Computed values

At the r2SCAN+rVV10 level, the reaction Hf-O + NH3 → Hf-NH2 + H-O of one molecule with one Hf-O bond in amorphous Hf2Si2O5N2 (at one 1.96 Å bond picked for a low product, with the attacked Hf bonded to 6 O, and the leaving O to 2 Hf at an angle of 147° to the bond, before the molecule comes) (remark: a learned potential made the glass) shows a net Bader charge of the hafnium atom under attack of 2.64 e and a net atomic charge of the leaving O from Bader analysis of -1.21 e.